Computed values

Compound, Case, Theory, Remark, Bader charge of the attacked Sc [e], Bader charge of the leaving O [e], Bader charge of the molecule's O [e], Bader charge of the transferred H [e]
a-Sc2O3, "reaction Sc-O + H2O → Sc-OH + H-O of one molecule with one Sc-O bond, at one 2.31 Å bond picked as typical, with the attacked Sc bonded to 7 O, and the leaving O to 4 Sc at angles of 90°, 100° and 132° to the bond, at the transition state", r2SCAN+rVV10, a learned potential made the glass; other bonds change too; a higher saddle may lie on the way, 2.08, -1.41, -1.33, 0.60